DFT results

Task: estimate the RPBE ΔSCF on r2SCAN+rVV10 geometries result for a surface Ir atom (bonded to 9 Ir, and to C and Mg of the adsorbate; 0.1 Å above the adsorbate-free surface's top heavy atom) beside intact adsorbed MgCp2 on clean Ir(111) surface (coverage 0.98 per nm²) (remark: its lab check passed, but had no case like this; partly dissociated, with a bond stretched by over 18%).
Answer: BE(Ir 4f7/2) relative to the Fermi edge with single-line experimental calibration 60.53 eV and binding energy offset of the iridium 4f7/2 photoemission peak from the substrate's own peak -0.27 eV